{"formula": "MnV5Cl12", "sg": "C2/m", "xc": "r2SCAN+U+rVV10", "average spin moment per Mn atom including induced moments [μB]": 5}
{"formula": "BaEuSn", "sg": "Pnma", "xc": "r2SCAN+U", "average spin moment per Eu atom including induced moments [μB]": 6.96}
{"formula": "hexagonal MgFeAl9", "sg": "P63/mmc, No. 194", "xc": "r2SCAN meta-GGA", "remark": "With all its spins parallel, the crystal lies 6.2 meV per spin above this order in r2SCAN, which is far less than in the model. So its spins don't follow the model, and none of these values can be relied on", "average spin moment per Fe atom including induced moments [μB]": 0.45}
{"formula": "rhombohedral MnPtF6", "sg": "R-3, No. 148", "xc": "r2SCAN+U", "average spin moment per Mn atom including induced moments [μB]": 5}
{"formula": "monoclinic Y2CrCoSi2C", "sg": "Cm, No. 8", "xc": "r2SCAN meta-GGA", "average spin moment per Cr atom including induced moments [μB]": 1.44, "average spin moment per Co atom including induced moments [μB]": 0.35}
{"formula": "Ba3LaIr2O9", "sg": "P63/mmc", "xc": "r2SCAN meta-GGA", "average spin moment per Ir atom including induced moments [μB]": 0.45}
{"formula": "monoclinic C4H6CuN8", "sg": "P21/c, No. 14", "xc": "r2SCAN+rVV10", "average spin moment per Cu atom including induced moments [μB]": 1}
{"formula": "monoclinic Tl3Cu2O4", "sg": "C2/c, No. 15", "xc": "r2SCAN meta-GGA", "average spin moment per Cu atom including induced moments [μB]": 0.93}